Formula & Symmetry & System & Theory & Substitution energy E_sub [eV] \\
\hline
tetragonal SnZn2Ru4Ge & P4/mmm & Sn-site Mg (MgSn), substitution level 1/4 & r²SCAN & 0.59 \\